DFT results

alpha-N4Si3, Mn at an interstitial site by r²SCAN → Q_Bader(Mn), q = +2 1.41 e, Q_Bader(Mn), q = +1 0.90 e, Q_Bader(Mn), q = 0 0.51 e, Q_Bader(Mn), q = -4 -0.46 e